Simulation summary

## non-crystalline In<sub>2</sub>O<sub>3</sub>, In atom (with a share of the trapped electrons; neighbours O at 2.09, 2.12, 2.27 and 2.38 Å; nearest metal In at 3.05 Å; 1.94 Å from the defect) at an O vacancy holding one H (charge -1; as H on metal; the missing O was bonded to 4 In; nearest metals In at 1.9 Å, In at 2.2 Å, In at 2.4 Å, In at 2.4 Å and In at 3.4 Å)
HSE06 on r²SCAN geometries results
remark: such values missed their lab check, which had only other elements; a learned potential made the glass; it may ionize in a larger cell; metals trap two of the electrons, and in HSE06 such forms are almost never as stable as charge +1; includes a lasting rearrangement of the glass; the sign means little, as η is near 1
quadrupole coupling C_Q of ¹¹⁵In: -191 MHz
field-gradient asymmetry η: 0.95

## low-density amorphous InGaZnO<sub>4</sub> (5.24 g/cm³), In atom (bonded to 4 O and 1 H; to 5 O without the defect; 1.84 Å from the defect) at an O vacancy holding two H (charge 0; as two H on metals; the missing O was bonded to 1 In, 1 Ga and 1 Zn; nearest metals Ga at 1.7 Å, Zn at 2.0 Å, In at 2.6 Å, Zn at 3.0 Å and In at 3.6 Å)
HSE06 on r²SCAN geometries results
remark: such values missed their lab check, which had only other elements; a learned potential made the glass; includes a lasting rearrangement of the glass
quadrupole coupling C_Q of ¹¹⁵In: -183 MHz

## amorphous ternary oxide containing indium and zinc in a mole ratio of 2 to 1, In atom (bonded to 5 O; 3.04 Å from the defect) at interstitial H (charge -1; as a hydroxyl; nearest metals Zn at 2.3 Å, Zn at 2.4 Å, Zn at 2.7 Å, In at 2.7 Å and In at 3.0 Å)
LAK on r²SCAN geometries results
remark: such values missed their lab check, which had only other elements; a learned potential made the glass; it may ionize in a larger cell; metals trap two of the electrons, and in HSE06 such forms are almost never as stable as charge +1
quadrupole coupling C_Q of ¹¹⁵In: -191 MHz

## amorphous ternary oxide containing indium and zinc in a mole ratio of 1 to 1, In atom (bonded to 5 O at 2.06 to 2.31 Å), melt-quench model no. 5, without defects
r²SCAN with semicore states results
remark: such values missed their lab check, which had only other elements; a learned potential made the glass; the sign means little, as η is near 1
quadrupole coupling C_Q of ¹¹⁵In: 162 MHz

## amorphous In-Ga-Zn-O (In:Ga:Zn = 5:1:6), In atom (with a share of the trapped electrons; neighbours O at 2.08, 2.16 and 2.19 Å; H at 2.24 Å; nearest metal Zn at 2.56 Å; 1.97 Å from the defect) at an O vacancy with one H 3.7 Å away (charge -1; as H on metal; the missing O was bonded to 2 In and 2 Zn; the metals nearest to the vacant site are Zn at 1.8 Å, In at 2.0 Å, Zn at 2.3 Å, In at 2.7 Å and In at 3.4 Å)
HSE06 on r²SCAN geometries results
remark: such values missed their lab check, which had only other elements; a learned potential made the glass; it may ionize in a larger cell; metals trap two of the electrons, and in HSE06 such forms are almost never as stable as charge +1
quadrupole coupling C_Q of ¹¹⁵In: 272 MHz
field-gradient asymmetry η: 0.85

## amorphous In-Ga-Zn-O (In:Ga:Zn = 4:1:1), In atom (with a share of the trapped electrons; neighbours O at 2.10, 2.13, 2.30 and 2.34 Å; nearest metal In at 3.08 Å; 1.76 Å from the defect) at an O vacancy (charge 0; the missing O was bonded to 4 In; nearest metals In at 1.8 Å, In at 2.0 Å, In at 2.4 Å, In at 2.7 Å and In at 3.6 Å)
HSE06 on r²SCAN geometries results
remark: such values missed their lab check, which had only other elements; a learned potential made the glass; it may ionize in a larger cell; the sign means little, as η is near 1
quadrupole coupling C_Q of ¹¹⁵In: 165 MHz
field-gradient asymmetry η: 0.66

## amorphous In-Ga-Zn-O (In:Ga:Zn = 1:4:1), In atom (bonded to 6 O at 2.11 to 2.55 Å), melt-quench model no. 5, without defects
LAK on r²SCAN geometries results
remark: such values missed their lab check, which had only other elements; a learned potential made the glass
quadrupole coupling C_Q of ¹¹⁵In: 160 MHz

## amorphous In-Ga-Zn-O (In:Ga:Zn = 3:1:1), In atom (with a share of the trapped electrons; neighbours O at 2.12, 2.23, 2.25 and 2.28 Å; H at 2.03 Å; nearest metal Ga at 2.76 Å; 1.98 Å from the defect) at an O vacancy with one H 2.8 Å away (charge -1; as H on metal; the missing O was bonded to 3 In and 1 Ga; the metals nearest to the vacant site are Ga at 1.4 Å, In at 2.0 Å, In at 2.5 Å, In at 3.6 Å and Ga at 3.9 Å)
HSE06 on r²SCAN geometries results
remark: such values missed their lab check, which had only other elements; a learned potential made the glass; metals trap two of the electrons, and in HSE06 such forms are almost never as stable as charge +1
quadrupole coupling C_Q of ¹¹⁵In: 230 MHz
field-gradient asymmetry η: 0.52

## amorphous ternary oxide containing indium and zinc in a mole ratio of 1 to 2, In atom (bonded to 6 O at 2.07 to 2.33 Å), melt-quench model no. 3, without defects
r²SCAN with semicore states results
remark: such values missed their lab check, which had only other elements; a learned potential made the glass
quadrupole coupling C_Q of ¹¹⁵In: 222 MHz

## amorphous In-Ga-Zn oxide (In:Ga:Zn = 2:1:3), In atom (neighbours O at 2.10, 2.16, 2.19 and 2.20 Å; H at 1.80 Å; nearest metal Zn at 3.10 Å; 1.8 Å from the defect) at an O vacancy with one H 3.7 Å away (charge +1; as H on metal; the missing O was bonded to 3 In and 2 Zn; the metals nearest to the vacant site are Zn at 2.2 Å, In at 2.2 Å, In at 2.3 Å, In at 2.5 Å and Zn at 2.5 Å)
r²SCAN results
remark: such values missed their lab check, which had only other elements; a learned potential made the glass; the sign means little, as η is near 1
quadrupole coupling C_Q of ¹¹⁵In: -227 MHz
field-gradient asymmetry η: 0.97

## amorphous In-Ga oxide (In:Ga = 3:1), In atom (bonded to 5 O; to 6 O without the defect; 2.57 Å from the defect) at an O vacancy holding one H (charge -1; as H on metal; the missing O was bonded to 2 In and 2 Ga; nearest metals Ga at 1.8 Å, In at 2.3 Å, In at 2.6 Å, Ga at 3.4 Å and Ga at 3.5 Å)
LAK on r²SCAN geometries results
remark: such values missed their lab check, which had only other elements; a learned potential made the glass; the structure isn't a minimum in HSE06; it may ionize in a larger cell; metals trap two of the electrons, and in HSE06 such forms are almost never as stable as charge +1; includes a lasting rearrangement of the glass; the sign means little, as η is near 1
quadrupole coupling C_Q of ¹¹⁵In: 210 MHz

## amorphous In-Ga-Zn oxide (In:Ga:Zn = 10:1:1), In atom (bonded to 6 O; 3.31 Å from the defect) at an O vacancy with one H 3.1 Å away (charge -1; as H on metal; the missing O was bonded to 4 In; the metals nearest to the vacant site are In at 1.7 Å, In at 1.9 Å, In at 2.2 Å, In at 3.1 Å and In at 3.7 Å)
LAK on r²SCAN geometries results
remark: such values missed their lab check, which had only other elements; a learned potential made the glass; it may ionize in a larger cell; metals trap two of the electrons, and in HSE06 such forms are almost never as stable as charge +1
quadrupole coupling C_Q of ¹¹⁵In: 154 MHz

## amorphous ternary oxide containing indium and gallium in a mole ratio of 2 to 1, In atom (bonded to 6 O at 2.06 to 2.37 Å) (the lower in coupling of 2 such), melt-quench model no. 4, without defects
r²SCAN with semicore states results
remark: such values missed their lab check, which had only other elements; a learned potential made the glass
quadrupole coupling C_Q of ¹¹⁵In: -181 MHz

## amorphous In-Ga-Zn-O (In:Ga:Zn = 2:3:1), In atom (bonded to 5 O; to 6 O without the defect; 2.02 Å from the defect) at an O vacancy (charge +2; the missing O was bonded to 1 In, 2 Ga and 1 Zn; nearest metals In at 2.0 Å, Ga at 2.0 Å, Zn at 2.2 Å, Ga at 2.4 Å and Ga at 3.4 Å)
LAK on r²SCAN geometries results
remark: such values missed their lab check, which had only other elements; a learned potential made the glass; includes a lasting rearrangement of the glass; the sign means little, as η is near 1
quadrupole coupling C_Q of ¹¹⁵In: 114 MHz

## amorphous In-Ga-Zn-O (In:Ga:Zn = 3:2:1), In atom (bonded to 6 O at 2.11 to 2.25 Å), melt-quench model no. 3, without defects
LAK on r²SCAN geometries results
remark: such values missed their lab check, which had only other elements; a learned potential made the glass
quadrupole coupling C_Q of ¹¹⁵In: 206 MHz

## amorphous In-Ga oxide (In:Ga = 1:1), In atom (bonded to 5 O; 2.13 Å from the defect) at an O vacancy (charge +2; the missing O was bonded to 2 In and 1 Ga; nearest metals In at 2.1 Å, In at 2.7 Å, Ga at 3.0 Å, Ga at 3.0 Å and Ga at 3.2 Å)
r²SCAN results
remark: such values missed their lab check, which had only other elements; a learned potential made the glass; includes a lasting rearrangement of the glass
quadrupole coupling C_Q of ¹¹⁵In: 322 MHz
field-gradient asymmetry η: 0.62

## amorphous In-Ga-Zn-O (In:Ga:Zn = 1:2:1), In atom (bonded to 6 O; 3.66 Å from the defect) at interstitial H (charge +1; as a hydroxyl; nearest metals Ga at 2.3 Å, In at 2.6 Å, Ga at 2.8 Å, Ga at 2.8 Å and Ga at 2.9 Å)
r²SCAN results
remark: such values missed their lab check, which had only other elements; a learned potential made the glass
quadrupole coupling C_Q of ¹¹⁵In: 126 MHz
field-gradient asymmetry η: 0.28

## amorphous ternary oxide containing indium and zinc in a mole ratio of 1 to 3, In atom (bonded to 5 O at 2.08 to 2.24 Å), melt-quench model no. 5, without defects
r²SCAN with semicore states results
remark: such values missed their lab check, which had only other elements; a learned potential made the glass; the sign means little, as η is near 1
quadrupole coupling C_Q of ¹¹⁵In: -138 MHz

## amorphous In-Zn oxide (In:Zn = 5:1), In atom (bonded to 6 O; 2.78 Å from the defect) at interstitial H (charge +1; as a hydroxyl; nearest metals Zn at 2.4 Å, In at 2.6 Å, In at 2.7 Å, In at 2.8 Å and Zn at 2.8 Å)
HSE06 on r²SCAN geometries results
remark: such values missed their lab check, which had only other elements; a learned potential made the glass
quadrupole coupling C_Q of ¹¹⁵In: -266 MHz

## amorphous ternary oxide containing indium and gallium in a mole ratio of 1 to 2, In atom (bonded to 6 O; 3.50 Å from the defect) at interstitial H (charge -1; as H on metal; nearest metals Ga at 1.6 Å, In at 2.5 Å, Ga at 2.7 Å, Ga at 2.8 Å and In at 3.5 Å)
LAK on r²SCAN geometries results
remark: such values missed their lab check, which had only other elements; a learned potential made the glass; usually not the lowest form at this charge; includes a lasting rearrangement of the glass
quadrupole coupling C_Q of ¹¹⁵In: -130 MHz

## amorphous In-Zn oxide (In:Zn = 1:5), In atom (bonded to 5 O; to 6 O without the defect; 2.49 Å from the defect) at an O vacancy (charge +2; the missing O was bonded to 2 In and 2 Zn; nearest metals In at 2.4 Å, In at 2.5 Å, Zn at 2.6 Å, Zn at 2.6 Å and Zn at 3.4 Å)
HSE06 on r²SCAN geometries results
remark: such values missed their lab check, which had only other elements; a learned potential made the glass
quadrupole coupling C_Q of ¹¹⁵In: -265 MHz

## amorphous In-Ga-Zn-O (In:Ga:Zn = 3:1:2), In atom (bonded to 5 O; to 6 O without the defect; 2.42 Å from the defect) at an O vacancy (charge +2; the missing O was bonded to 2 In and 1 Zn; nearest metals Zn at 2.2 Å, In at 2.3 Å, In at 2.4 Å, Zn at 2.7 Å and In at 3.0 Å)
HSE06 on r²SCAN geometries results
remark: such values missed their lab check, which had only other elements; a learned potential made the glass; includes a lasting rearrangement of the glass
quadrupole coupling C_Q of ¹¹⁵In: 253 MHz

## amorphous In-Ga-Zn oxide (In:Ga:Zn = 2:1:2), In atom (bonded to 5 O; 3.11 Å from the defect) at an O vacancy holding one H (charge +1; as H on metal; the missing O was bonded to 2 Ga and 1 Zn; nearest metals Ga at 1.7 Å, Zn at 2.1 Å, Ga at 2.8 Å, Zn at 2.9 Å and In at 3.4 Å)
r²SCAN results
remark: such values missed their lab check, which had only other elements; a learned potential made the glass; includes a lasting rearrangement of the glass
quadrupole coupling C_Q of ¹¹⁵In: -137 MHz
field-gradient asymmetry η: 0.26